TaO [R-3m, No. 166], at 4 GPa
functional: MACE-MPA-0 (machine-learned potential)
lowest ω_opt(Γ) (< 0 if imaginary): 224.4 cm⁻¹